First-principles data

Compound; Space group; Case; Theory; Remark; Result; expt.
ZrPtGa; #194; +1.5% uniaxial strain parallel to [11-20]; GGA-PBEsol; -; volume per atom 16.8 Å³ per atom; -
NbV2CN2; Amm2; on the lattice of NbMo2CN2; r²SCAN; -; "density of states within about 0.2 eV of the Fermi energy 0.627 states/eV per atom; unscreened plasma energy averaged over polarisation directions 3.016 eV; product of resistivity and electron mean free path, averaged over directions 13.55 10⁻¹⁶ Ω m²"; -
O3-lithium cobalt oxide; -; uniaxial strain ∥ [1-100]: +3.6%, transverse dimensions constant; r²SCAN+rVV10; -; "elastic strain energy 12.38 meV/atom; uniaxial tensile stress (negative in compression) 13.68 GPa"; -
CsSc2F7; #65; -; r²SCAN; -; formation energy -4.06 eV per atom; -
Ti3InN; #65; -; r²SCAN; -; "unit-cell edge length a 8.448 Å; unit-cell edge length b 11.71 Å; cell parameter along the c axis 3.086 Å; crystal density 5.924 g/cm3; mean NN distance 2.233 Å"; Ti3InN (cubic, Pm-3m): density 6.15 g/cm³ (X-ray density)
LuCuO2; R-3m; +2% biaxial strain in the (10-10) plane; MACE-MPA-0 (machine-learned potential); -; lowest optical phonon frequency at Γ (imaginary shown as negative) 102.4 cm^-1; -
Ta5Ru; #12; -; HSE; -; lowest optical phonon frequency at Γ (imaginary shown as negative) 122.7 cm^-1; -
PdCo8; #139; (001) in-plane biaxial strain of +1%; r²SCAN; -; volume per atom 11.4 Å³ per atom; -
Hf3ZrN4; Pmm2; -; DFT-LDA; -; theoretical electronic band gap 0.00 eV; -
SnHfO4; #47; -; GGA-PBEsol; without LO-TO splitting; highest optical phonon frequency at Γ 780 cm^-1; -
Cs3RbN6I2; #75; -; r²SCAN; -; static relative permittivity 6.2; -
In3PAsSb; Cm; -; GGA-PBEsol; -; lowest optical phonon frequency at Γ (imaginary shown as negative) 29.02 cm^-1; -